Simulation summary

Compound  Symmetry  Case  Functional  Remark  Result
diamond-cubic germanium  -  S_Ge-Al_Ge pair, at the measured lattice, charge 0, spin 1/2, about C3v symmetry, nucleus: Ge with 4 Ge at 2.45 to 2.46 Å, 9.78 Å from the atom with the most spin, mean of 3 alike  HSE  the cell is far too small for this state; sensitive to the k-mesh; rough, as it's sensitive to the k-mesh; the isotropic part lacks core polarization  principal ⁷³Ge hyperfine value (smallest in size) -5.62 MHz; principal ⁷³Ge hyperfine value (middle in size) -5.63 MHz; principal ⁷³Ge hyperfine value (largest in size) -5.90 MHz
a-HfO2 dosed with 0.8 HF per nm², starting from the bare surface  -  recoil ejection of F from the surface, kick along the outward normal to the F atom, which has 1 F-Hf bond to the surface and lies 0.21 Å below the highest atom, 1.19 nm² cell at 0 K, one trajectory after a recoil of 7.94 eV  r2SCAN molecular dynamics  the fragment may still share charge with the slab where its flight was stopped; a learned potential made the glass  greatest force pulling the F back 3.58 eV/Å; rise of the F at the greatest force 0.54 Å; angle of its flight from the normal (as the F comes clear) 7 degrees; kinetic energy of its lateral motion (as the F comes clear) 0.04 eV; kinetic energy of the slab (as the F comes clear) 0.20 eV; largest displacement in the slab (as the F comes clear) 0.24 Å
zincblende gallium phosphide  -  Ta_Ga, charge +2, atom: Ga with 4 P at 2.35 to 2.43 Å, 3.9 Å from the defect  PBEsol ΔSCF on r2SCAN geometries  such values missed their lab check, which had only other elements; one k-point can split like atoms by about 0.3 eV  core-level Ga 2p binding-energy shift (relative to the perfect crystal) 0.58 eV
SiF overlayer on Ir(100)  -  1.19 nm² cell  r2SCAN+rVV10//rev-vdW-DF2  lies above a mixture of thinner and denser layers in rev-vdW-DF2  mean formation energy per adsorbate (2.5 per nm², against HF(g), SiH4(g) and H2(g)) -4.60 eV
zircon (ZrSiO4)  -  V_Zr-P_Si pair, charge -1, C1 symmetry, atom: the defect's O, with 1 O, 1 Si and 1 Zr as neighbours  r²SCAN  -  single-atom (Einstein) wavenumber (stiffest axis, with all other atoms held) 696 cm-1; single-atom (Einstein) wavenumber (middle axis, with all other atoms held) 610 cm-1; single-atom (Einstein) wavenumber (softest axis, with all other atoms held) 317 cm-1
Pca2₁ Hf0.5Zr0.5O2:N (3.12% anion-site substitution, 1.56% of O sites vacant for charge compensation)  -  (001) film at -2% biaxial strain, one quasi-random Hf16Zr16O61N2 cell  LDA  not checked against measurements  lattice constant a 5.090 Å; lattice constant b 4.899 Å; lattice constant c 5.105 Å
tetragonal (P42/nmc) Hf0.5Zr0.5O2 with Ba on 6.25% of the cation sites and W on 6.25% of the cation sites  -  stress-free, one quasi-random Hf14Zr14Ba2W2O64 cell  r²SCAN  not checked against measurements; the tetragonal cell is distorted, and is tetragonal only on average  mean optical permittivity 4.90
the reaction SiClI2* → SiI2* + Cl* on Si-terminated C49-TiSi2(021) (axes a < c < b)  -  -  harmonic transition-state theory on r2SCAN+rVV10//rev-vdW-DF2  the same calculation in rev-vdW-DF2 missed its lab check on barriers; an adsorbate has partly split; the surface itself rearranges  log10 of the backward rate constant in s⁻¹ (300 °C, per site at unit coverages) 2.3
C2H6 adsorbed on hydroxylated wurtzite ZnO(0001) with 5.6 bridging OH per nm²  -  coverage 0.92 per nm², intact  r2SCAN+rVV10  the slab has an unscreened polarization field  deformation energy of the surface 0.00 eV; deformation energy of the adsorbate 0.00 eV; interaction energy of the deformed adsorbate and surface -0.35 eV; nonlocal dispersion term of the adsorption energy -0.21 eV
protonolysis reaction RuHF4(g) + H2(g) → RuH2F3(g) + HF(g)  -  -  PW6B95-D3(BJ) on a saddle from the learned potential OrbMol-v2  not checked against measurements; DFT didn't confirm this saddle  transition-state electronic energy relative to the separated reactants (quartet path, step 2 of 2) 126.3 kJ/mol
wurtzite gallium nitride  -  F_i-In_Ga pair, charge 0, spin 1/2, about C1 symmetry, nucleus: Ga with 4 N at 1.93 to 1.95 Å, 4.54 Å from the atom with the most spin  HSE  this charge is never the stable one; the isotropic part lacks core polarization  isotropic ⁶⁹Ga hyperfine coupling a 16.4 MHz; axial ⁶⁹Ga hyperfine coupling b (A∥ = a + 2b) 3.12 MHz
interstitial H near the interface of HfO2/SiO2 on Si0.75Ge0.25(001) strained to Si  -  0.6 Å into the Si0.75Ge0.25 from interface 1, the upper (001) face of Si0.75Ge0.25 against SiO2, bonded to 2 Si at charge +1, bonded to 1 Si at charge -1  HISS  one site in one model; its rebonding leaves an atom further out short of a bond; the same calculation in HSE06 missed its lab check  transition level above valence band of Si0.75Ge0.25 (+1/-1) 0.72 eV
P substituting for Ta in amorphous Ru37Ta37N26  -  mean over sites  RPBE on r2SCAN geometries  not checked against measurements; a learned potential made the glass; only 2 sites gave a value  substitution energy (against bulk P and bulk Ta) 1.49 eV
reaction Ru(chd)(CO)3* → Ru(CO)3* + chd* on Al-terminated RuAl(100) precovered with 6.2 CH3 per nm²  -  1.61 nm² cell, chd: 1,3-cyclohexadiene  RPBE//rev-vdW-DF2  the clean surface's value is doubtful; DFT didn't follow the whole path; it binds differently on the clean surface  energy of the transition state less that on the clean surface, both relative to the gas 1.90 eV
a-InGaZnO (In:Ga:Zn = 5:1:3)  -  O atom (bonded to 3 In and 1 Zn; 2.69 Å from the defect) at interstitial H (charge -1; as H on metal; nearest metals Zn at 1.7 Å, In at 1.9 Å, In at 2.7 Å, In at 3.3 Å and Ga at 3.3 Å)  HSE06 on r2SCAN geometries  such values missed their lab check; a learned potential made the glass; usually not the lowest form at this charge  quadrupole coupling C_Q of ¹⁷O 2.61 MHz
amorphous In-Zn oxide (In:Zn = 2:1)  -  In atom (bonded to 5 O; 3.93 Å from the defect) at an O vacancy (charge +2; the missing O was bonded to 3 In and 1 Zn; nearest metals Zn at 2.0 Å, In at 2.4 Å, In at 2.5 Å, In at 2.6 Å and In at 3.3 Å)  r²SCAN  not checked against measurements; a learned potential made the glass; without the cell's charged background, about 0.2 eV higher per unit of positive charge; with the core hole its sign may differ  initial-state In 1s binding-energy shift (relative to its element's mean in the defect-free film) 0.06 eV; initial-state In 1s binding-energy shift (relative to the same atom without the defect) 0.20 eV
(0001)-oriented SiO2 in the α-quartz phase with an uncovered, siloxane-bridged surface  -  reaction Ta(NMe2)5 → Ta(NMe2)4* + NMe2* (dissociative adsorption), 1.44 nm² cell  HSE06-D3(BJ)//r2SCAN+rVV10  r2SCAN+rVV10 missed its lab check on barriers; another bond may react more easily; may be largely strain  reverse barrier 0.17 eV
a-InGaZnO (In:Ga:Zn = 1:2:1)  -  O atom (neighbours Ga at 1.87 Å (which has 5 O), Zn at 1.91 Å (5 O), In at 2.15 Å (4 O); 2.62 Å from the defect) at an O vacancy holding one H (charge 0; as H on metal; the missing O was bonded to 2 In and 1 Ga; nearest metals Ga at 2.0 Å, In at 2.1 Å, In at 2.2 Å, In at 3.2 Å and Zn at 3.3 Å)  LAK on r2SCAN geometries  a learned potential made the glass; it may ionize in a larger cell; this form is never the stable one in HSE06  net s spin on the atom (in its PAW sphere) 0.003 electrons; net p spin on the atom (in its PAW sphere) 0.025 electrons
amorphous GaZnO_x (Ga/Zn = 2/1)  -  Ga atom (with a share of the trapped electrons; neighbours O at 1.85, 1.85 and 2.19 Å; nearest metal Zn at 2.39 Å; 2.82 Å from the defect) at interstitial H (charge -1; as a hydroxyl; nearest metals Ga at 2.5 Å, Zn at 2.5 Å, Ga at 2.5 Å, Ga at 2.7 Å and Ga at 2.8 Å)  LAK on r2SCAN geometries  such values missed their lab check; a learned potential made the glass; metals trap two of the electrons  quadrupole coupling C_Q of ⁷¹Ga 44.3 MHz; field-gradient asymmetry η 0.58
β-Si3N4(0001) surface with 6.0 NH2 and 6.0 NH groups per nm²  -  Cl atom (in Cl3H5HfN3Ti; bonded to Ti; accepting 2 H bonds from N) of the adsorbed product of the step Hf-N-H* + TiCl4 → Hf-N-TiCl3* + HCl (earlier: HfCl4 binds at N-H and loses Cl as HCl, then NH3 replaces the grafted group's Cl with NH2, releasing HCl (three times)), coverage 0.67 per nm²  r2SCAN ΔSCF on r2SCAN+rVV10 geometries  its lab check passed, but had no case like this; the product may have lower forms  core-level Cl 2p3/2 binding energy (from the vacuum level of the adsorbate-free surface, calibrated to one measured line) 201.26 eV
initially bare Mo(110), then modified (added H: 1.2 per nm²)  -  recoil ejection of H from the surface, kick along the outward normal to the H atom, which has 3 H-Mo bonds to the surface and is outermost, 0.84 nm² cell at 0 K  r²SCAN  -  mean length of its H-Mo bonds to the surface (before the kick) 2.01 Å; Bader charge of the kicked H (before the kick) -0.44 e; mean Bader charge of the Mo bonded to it (before the kick) 0.08 e
gaseous SiMe(NMe2)2  -  name: bis(dimethylamido)(methyl)silicon  binary-encounter-Bethe (BEB) theory on G0W0 levels//ωB97X-D3(BJ)  not checked against measurements  electron energy at the peak of the ionization cross section 70 eV
second transition state in the aqueous cleavage of the Ga-O bond of Ga(OH)2(H2O)-OZn(OH)(H2O)2 (a cluster model of an oxide of In, Ga, Zn or Sn, such as IGZO or ITO) by HF with H3O⁺  -  3 further explicit waters, etchant at 1 mol/L, its parts already together, a path on which the metal first binds the new group; at this point: Ga-O breaks and 2 H transfers  B3LYP-D4/C-PCM  -  Ga-O distance (bond to the leaving group) 2.153 Å; magnitude of the imaginary frequency 851 cm-1
rutile TiO2  P42/mnm  Tc on Ti's site, net spin 2 μB at charge -1 and 3 μB at charge -2  HISS  a lower electronic state was found; other motions may carry the capture; depends on the cell's size; the host also self-traps holes; from an extrapolated curve; such barriers missed their lab check, and real ones can be far lower  Marcus capture barrier (hole capture at charge -2) 1.22 eV
first transition state (TS1) in the aqueous reaction of H2O with Ge(OH)3-OGe(OH)3 (GeO2 model cluster, Ge-O bond cleavage)  -  6 further explicit waters, in pure water, associative path; at this point: Ge-O forms  ωB97M-V/SMD//B3LYP-D4  -  Ge-O Wiberg bond order (bond to the leaving group) 0.70; intrinsic atomic orbital charge on the central Ge 1.74 e; intrinsic atomic orbital charge on the leaving O -0.92 e; Ge-O Wiberg bond order (forming bond) 0.20
reaction Ru(CH2CHCH2)2(cod)* → Ru(CH2CHCH2)(cod)* + CH2CHCH2* on Ru(0001) precovered with 10.1 H per nm²  -  1.59 nm² cell, cod: 1,5-cyclooctadiene  r2SCAN+rVV10//rev-vdW-DF2  the same calculation in rev-vdW-DF2 missed its lab check on clean surfaces' barriers; the search may have missed a lower arrangement of the layer; the clean surface's value is doubtful  energy of the transition state less that on the clean surface, both relative to the gas 0.50 eV
carbon  Fd-3m  Zr_C, charge +1, spin 1/2, about Cs symmetry, nucleus: C with 4 C at 1.51 to 1.54 Å, 3.61 Å from the atom with the most spin, mean of 2 alike  DD-PBE0 on HSE06 geometries  -  isotropic ¹³C hyperfine coupling a 7.07 MHz; axial ¹³C hyperfine coupling b (A∥ = a + 2b) 1.39 MHz; net spin on the atom (in its Voronoi cell) 0.010 electrons
Al substituting for Co at the coincidence interface of Si-terminated CoSi2(111) with bcc Ta(110)  -  one solute atom per 1.22 nm², matched at 5:8 surface cells, rotated by 24.7°, Ta strained by 0.5% and -1.5%  GGA-PBEsol  the same calculation in r2SCAN missed its lab check; an idealized interface, with no sites tried inside the Ta; the conductor would break within itself first  Rice-Wang change in the work of separation per solute atom (negative if embrittling) (solute on the Ta fracture surface) 0.06 eV
MgO  Fm-3m  Cu on Mg's site, net spin 2 μB at charge +1 and 1 μB at charge 0  DD-r2SCAN  such values missed their lab check  vertical emission energy if radiative (electron capture at charge +1) 5.01 eV; vertical photoionization energy (electron release from charge 0) 7.70 eV; vertical emission energy if radiative (hole capture at charge 0) 0.93 eV; vertical photoionization energy (hole release from charge +1) 3.61 eV
the product complex of the gas-phase ligand exchange ReF6 + TiCl4 → ReClF5 + TiCl3F  -  doublet  ωB97X-D3(BJ)  -  entropy at 298 K and 1 bar relative to the separated reactants -130.6 J/(mol K); total Hirshfeld charge on the first reactant's atoms -0.08 e; net spin population on the first reactant's atoms 0.91
AlCl3* → AlCl2* + Cl* on Co(0001)  -  -  RPBE//rev-vdW-DF2  it probably has a faster way to split; an earlier saddle may be higher; a reactant or product has no intact minimum  energy of the transition state relative to the gas-phase reactant -0.57 eV
gaseous PCl2(OSiMe3)  -  name: dichloro(trimethylsiloxy)phosphine  G0W0@ωB97X-D3(BJ)//ωB97X-D3(BJ)  -  binding energy of occupied level 1 (counted from the highest, with levels of like energy grouped) 10.0 eV; binding energy of occupied level 2 (counted from the highest, with levels of like energy grouped) 11.2 eV; binding energy of occupied level 3 (counted from the highest, with levels of like energy grouped) 11.4 eV; binding energy of occupied level 4 (counted from the highest, with levels of like energy grouped) 11.8 eV; binding energy of occupied level 5 (counted from the highest, with levels of like energy grouped) 12.2 eV; binding energy of occupied level 6 (counted from the highest, with levels of like energy grouped) 12.8 eV